First-principles data

Formula; Space group; Functional; Field gradient Vzz (Ir) [×10²¹ V/m²]; Field gradient's asymmetry (Ir); Quadrupole coupling size (Ir) [MHz]; Highest NQR line (Ir) [MHz]
IrSnP; P2₁/c; r2SCAN; -3.32; 0.69; 65.5; 35.3